Calculated properties

ZrFe2SrO6 (space group P4/mmm)
functional: TPSS
remark: doubtful: it includes the strain energy of another functional's geometry
formation energy: -2.03 eV per atom

AlFeNbMg (space group F-43m)
functional: PBEsol
formation energy: -0.09 eV per atom